Calculated properties

HfTiCu (P4/mmm)
functional: LDA
remark: doubtful: it includes the strain energy of another functional's geometry
energy of formation: -0.09 eV per atom

hexagonal Au3Ag (P-6m2, no. 187)
functional: PBEsol
volume: 16.9 Å³ per atom

monoclinic Sr2CaP4 (Cc, no. 9), neutral calcium vacancy (V_Ca), calculated in a cell of 28 atoms
functional: LDA
calculated widest gap near the Fermi level: 0.784 eV
calculated gap between filled and empty levels: 0.000 eV

monoclinic GaAl3N3P (Pm, no. 6)
functional: PBEsol
calculated band gap: 0.00 eV

tetragonal V2CrCo (P4/mmm, no. 123), (110) surface plane, 6.1 Å thin film
functional: r2SCAN
remark: doubtful
surface energy: 2.83 J/m²

TaMo (P4mm), (110) surface, 6.8 Å film
functional: PET-MAD-S 1.6 (machine-learned potential)
surface energy: 2.93 J/m²

orthorhombic YCo2AlC (Cmcm, no. 63), (100) surface plane, 3.8 Å thin film
functional: HSE12s
remark: doubtful: it includes the strain energy of another functional's geometry
surface energy: 2.03 J/m²

InGeS3, two-dimensional crystal
functional: r2SCAN+SOC
electron affinity: 4.46 eV

orthorhombic Pd3Se (Cmcm, no. 63), (100) surface plane, 7.7 Å thin film
functional: HISS
calculated band gap: 0.00 eV

orthorhombic CrPd6Zn (Pmmm, no. 47), gold atom occupying a zinc lattice site (Au_Zn), 1 of 4 replaced
functional: PBEsol
substitution energy: 1.02 eV

monoclinic MgCdHg4S6 (Cm, no. 8)
functional: SCAN0
calculated band gap: 2.05 eV

tetragonal ordered In0.5Ga0.5Bi (I-42d, no. 122), (110) surface plane, 4.6 Å thin film
functional: BEEF-vdW
remark: doubtful: it includes the strain energy of another functional's geometry
surface energy: 0.24 J/m²